First-principles data

Task: estimate the r2SCAN result for a Pb substitutional on Bi ($\mathrm{Pb_{Bi}}$) in a sheet of GeBi$_2$Te$_4$ (in-plane biaxial strain ε = +1%, substitution fraction 1/8) (remark: doubtful: the k-mesh, or the interpolation on it, may be too coarse).
Answer: work function φ 5.4 eV

Task: estimate the SevenNet-l3i5 (machine-learned potential) result for Cs$_3$CuO in P6$_3$/mmc.
Answer: V/N 40 Å3/atom

Q: What does WC give for the neutral Ga vacancy ($\mathrm{V_{Ga}}$) (site 2 of 5) in Ga$_5$PAs$_4$ in Cm (30 atoms per supercell)?
A: The calculated widest band gap in the vicinity of the Fermi level is 0.230 eV and the calculated HOMO-LUMO energy gap ΔE$_{HL}$ is 0.000 eV.
When GaP0.2As0.8 (alloy, F-43m) is measured, the band gap is 1.67 eV (polycrystal, 1e+17 carriers per cm³, 300 K, direct, electroreflectance).

Q: What does PBEsol give for ScS in Immm?
A: The mean density of states in a window of roughly ±0.4 eV centred on E$_F$ is 0.498 states/eV per atom.